{"formula": "β-Si3N4", "case": "point defect H_i, charge +1, no free-carrier scattering, 1e20 defects/cm³, averaged over directions", "xc": "PBEsol (partly with r2SCAN force constants) + T-matrix and Boltzmann transport", "remark": "the same calculation in r2SCAN missed its lab check on dopants that give free carriers; the defect's scattering is probably a little low; this method makes the pure crystal's conductivity far too high", "Δ(1/κ) at 300 K [m K/kW]": 0.98}